Simulation summary

Formula, Symmetry, Case, Method, Specific surface energy [J/m2]
orthorhombic MoRu₂, "Cmcm, #63", (310) facet, r2SCAN meta-GGA, 2.7
cubic PdP₄F₁₂, "I4̄3m, #217", (110) facet, r2SCAN+rVV10, 0.1